Computed values

| Compound | Symmetry | Case | Theory | Remark | Result |
|---|---|---|---|---|---|
| tetragonal AgPd₂Sn | P4mm, tetragonal | - | DFT-HSE06 | doubtful | mean Fermi velocity ⟨vF⟩ 7.847 10⁵ m/s |
| cubic SrZn₂In | F4̄3m, cubic | - | DFT-PBEsol | doubtful | mean Fermi velocity ⟨vF⟩ 9.929 10⁵ m/s |
| tetragonal Ti₃Pd | I4/mmm, tetragonal | - | DFT-r2SCAN | - | mean Fermi velocity ⟨vF⟩ 1.972 10⁵ m/s; polarization-averaged intraband plasma energy 3.989 eV; ωp (basal plane) 4.522 eV; Drude plasma energy ħω_p along the c axis 2.617 eV; ρ × λ (directional average) 10.30 10⁻¹⁶ Ω m²; ρλ perpendicular to the c-axis 8.488 10⁻¹⁶ Ω m² |
| tetragonal ScZrRuCo | P4mm, tetragonal | biaxially strained by -1.2% in the (100) plane | DFT-PBEsol | doubtful | mean Fermi velocity ⟨vF⟩ 3.544 10⁵ m/s |
| orthorhombic YRhC₂ | Amm2, orthorhombic | - | SCAN | doubtful | mean Fermi velocity ⟨vF⟩ 3.682 10⁵ m/s |
| monoclinic PtAu₃ | C2/m, monoclinic | biaxially strained by +2.4% in the (001) plane | DFT-PBEsol | - | mean Fermi velocity ⟨vF⟩ 7.760 10⁵ m/s; E_strained − E_unstrained 6.400 meV/atom; average in-plane stress (σxx + σyy)/2 (tensile > 0) 2.551 GPa |
| tetragonal Ni₂CuGa | P4/mmm, tetragonal | [110], [001] shear strain component = +2.25% | OFR2 | doubtful | mean Fermi velocity ⟨vF⟩ 3.783 10⁵ m/s |
| orthorhombic WPt | Pmma, orthorhombic | with the lattice vectors of VPt | DFT-r2SCAN | - | mean Fermi velocity ⟨vF⟩ 4.477 10⁵ m/s |
| tetragonal Zr₂CuGe | P4/mmm, tetragonal | with the lattice vectors of Ti₂CuGe | DFT-r2SCAN | doubtful | mean Fermi velocity ⟨vF⟩ 3.918 10⁵ m/s |
| cubic Ti₃In | Pm3̄m, cubic | - | WC | doubtful | mean Fermi velocity ⟨vF⟩ 1.917 10⁵ m/s |
| tetragonal AgAuSn₂ | P4/mmm, tetragonal | with the lattice vectors of AgInSn₂ | DFT-PBEsol | doubtful | mean Fermi velocity ⟨vF⟩ 7.895 10⁵ m/s |
| HfZr2Al | P4/mmm | - | DFT-PBEsol | doubtful | mean Fermi velocity ⟨vF⟩ 3.053 10⁵ m/s |
| monoclinic MoCu | P2₁/m, monoclinic | with the lattice vectors of MoAg | MS-PBEl | doubtful | mean Fermi velocity ⟨vF⟩ 4.358 10⁵ m/s |
| LaEr2Al | P4/mmm | - | DFT-r2SCAN | - | mean Fermi velocity ⟨vF⟩ 1.718 10⁵ m/s; near-EF spin polarization -51.90 %; maximum spin magnetic moment on a single atom 2.850 μB |
| orthorhombic InSnSb₂ | Cmmm, orthorhombic | with the lattice vectors of AuSnSb₂ | DFT (LDA) | doubtful | mean Fermi velocity ⟨vF⟩ 9.262 10⁵ m/s |
| MgAg2Sn | P4/mmm | - | BEEF-vdW | doubtful | mean Fermi velocity ⟨vF⟩ 10.23 10⁵ m/s |
| SrPb2Bi | P4/mmm | +1.6% biaxial strain in the (110) plane, other dimensions held | OFR2 | - | mean Fermi velocity ⟨vF⟩ 6.189 10⁵ m/s; E_strained − E_unstrained 4.113 meV/atom; average in-plane stress (σxx + σyy)/2 (tensile > 0) 1.485 GPa |
| L12 TiPd₃ | - | biaxially strained by -1.5% in the (111) plane | r2SCAN+rVV10 | - | mean Fermi velocity ⟨vF⟩ 2.384 10⁵ m/s; E_strained − E_unstrained 9.254 meV/atom; average in-plane stress (σxx + σyy)/2 (tensile > 0) -6.833 GPa |
| tetragonal Mg₂PdNi | P4/mmm, tetragonal | - | rMS-RPBEl | doubtful | mean Fermi velocity ⟨vF⟩ 6.072 10⁵ m/s |
| TaNbMn2 | P4/mmm | on the lattice of HfNbMn2 | DFT-PBEsol | doubtful | mean Fermi velocity ⟨vF⟩ 4.404 10⁵ m/s |
| tetragonal Sc₂RuPd | P4/mmm, tetragonal | - | DFT-r2SCAN | doubtful | mean Fermi velocity ⟨vF⟩ 5.478 10⁵ m/s |
| trigonal SrSbAs | P3m1, trigonal | with the lattice vectors of BaSbAs | HSEsol | doubtful | mean Fermi velocity ⟨vF⟩ 5.122 10⁵ m/s |
| cubic Hf₂RuRh | Fm3̄m, cubic | - | DFT-PBEsol | doubtful | mean Fermi velocity ⟨vF⟩ 4.266 10⁵ m/s |
| cubic MoAl | Fd3̄m, cubic | - | HSEsol | doubtful | mean Fermi velocity ⟨vF⟩ 5.496 10⁵ m/s |